DFT results

* TiCo3(0001) surface (R-3m), film thickness 18.4 Å: BEEF-vdW (remark: doubtful) magnetization M 0.68 Bohr magnetons per atom